Simulation summary

- Ta11CrN12 [C2, monoclinic]: r2SCAN meta-GGA incompressibility 343 GPa
- L21 GaNi2Sc: r2SCAN meta-GGA incompressibility 147 GPa
- CdI2-type RhTe2: r2SCAN meta-GGA incompressibility 48 GPa
- stishovite (SiO2) [P42/mnm]: r2SCAN meta-GGA incompressibility 310 GPa [experimental value: bulk modulus = 305 GPa (stishovite, adiabatic)]
- Ga9Ni2Gd3 [Immm, orthorhombic]: r2SCAN meta-GGA incompressibility 91 GPa
- RuCr2 [Fd-3m, cubic]: r2SCAN meta-GGA incompressibility 274 GPa
- Ca3La3Pt4 [R-3]: r2SCAN+rVV10 incompressibility 60 GPa
- MgZr3N [Pmn21]: r2SCAN meta-GGA incompressibility 104 GPa
- Fe3Zr2Ge [P63/mmc, hexagonal]: DFT (PBEsol) incompressibility 178 GPa
- Ba5P4 [Pnma, orthorhombic]: r2SCAN+rVV10 incompressibility 37 GPa
- SnHf3N [Cmcm, orthorhombic]: DFT-LDA incompressibility 162 GPa
- In2BaO4 [P21/c, monoclinic]: r2SCAN meta-GGA incompressibility 125 GPa
- ZrHf3N [Pmn21, orthorhombic]: r2SCAN meta-GGA incompressibility 137 GPa
- MoSn8Pb27Te36 [Pmm2, orthorhombic]: r2SCAN+rVV10 incompressibility 41 GPa
- Fe11Ir5 [P4/mmm]: r2SCAN meta-GGA incompressibility 226 GPa
- PdTa2Se4S2 [C2/m, monoclinic]: r2SCAN+rVV10 incompressibility 44 GPa
- Nb2Mn3Al [P63/mmc], no spin: r2SCAN meta-GGA incompressibility 224 GPa
- Co4NaO8 [R-3m, rhombohedral]: r2SCAN meta-GGA incompressibility 66 GPa
- CdRbGeAs2 [P-1, triclinic]: r2SCAN+rVV10 incompressibility 29 GPa
- wolframite-type TaScO4: r2SCAN+rVV10 incompressibility 191 GPa
- Sn2CuCoHf2 [P3m1, trigonal]: r2SCAN meta-GGA incompressibility 127 GPa
- UCoSn [P-62m]: r2SCAN meta-GGA incompressibility 108 GPa
- BiZr3Te [P21/m, monoclinic]: r2SCAN+rVV10 incompressibility 78 GPa
- Ir4Ru [I4/m, tetragonal]: r2SCAN meta-GGA incompressibility 372 GPa
- In4Se3S2 [C2/m, monoclinic]: r2SCAN+rVV10 incompressibility 22 GPa
- Cu3Pd2Pr [Imm2, orthorhombic]: r2SCAN meta-GGA incompressibility 112 GPa
- TiBa2Si2O8 [P4bm, tetragonal]: r2SCAN meta-GGA incompressibility 90 GPa [experimental value: bulk modulus = 77.6 GPa (fresnoite, 298 K, adiabatic)]
- LaMo6S8 [R-3]: r2SCAN meta-GGA incompressibility 89 GPa
- Nb5CuSn3 [P63/mcm]: r2SCAN+rVV10 incompressibility 169 GPa
- AlGeO3 [P-31m]: DFT (PBEsol) incompressibility 136 GPa
- anti-rutile Ti2N: r2SCAN meta-GGA incompressibility 217 GPa
- V3Ca2O8 [C2/m, monoclinic]: r2SCAN meta-GGA incompressibility 129 GPa